Simulation summary

Formula, Symmetry, Theory, Result
C2H10CdCl4N2, P21/c, r2SCAN+rVV10, elastic stiffness constant C44 11.9 GPa; elastic stiffness constant C55 9.5 GPa; elastic stiffness constant C66 9.3 GPa; elastic stiffness constant C15 0.7 GPa; elastic stiffness constant C25 -1.8 GPa; elastic stiffness constant C35 1.2 GPa
orthorhombic KLuFeO3, #63, r2SCAN+U, largest magnetic moment from the spin density integrated over an atomic sphere 3.11 μB
orthorhombic Mg5Au6Ge, #65, DFT-r2SCAN, volume 17.6 Å^3/atom
cubic Mn2Sb2O7, #227, r2SCAN+U, minimum antimony–oxygen bond distance d_min 1.96 Å; minimum manganese–oxygen bond distance d_min 2.20 Å